AbA AbA-stacked bilayer of WSSe (Se-W-S from the bottom) over WSSe (S-W-Se from the bottom), out-of-plane pressure of 1 GPa, stacking labeled bottom to top, anions in uppercase
functional: HSE06-D3(BJ) on r2SCAN+rVV10 geometries
remark: not checked against measurements; sensitive to the layer spacing, which this method didn't relax
enthalpy relative to AbA BcB stacking: 159.14 meV per unit cell

a bilayer of MoSSe (Se-Mo-S from the bottom) on MoSSe (S-Mo-Se from the bottom) in AbA AbA stacking, under a vertical pressure of 1 GPa, sites lettered from the bottom, anions in capitals
functional: HSE06-D3(BJ) on r2SCAN+rVV10 geometries
remark: not checked against measurements; sensitive to the layer spacing, which this method didn't relax
enthalpy relative to AbA BcB stacking: 156.54 meV per unit cell